Calculated properties

Si: the Si(001) surface with 1 P and 1 H added, and 3 Si removed, structure 4d7854 | r2SCAN | relative energy (starting structure = 0) -2.73 eV
HfO2: polar orthorhombic HfO2 with 1 N and 3 H added, and 1 O removed, in charge state −1, structure 6cdb92 | PBEsol | relative energy (starting structure = 0) 0.15 eV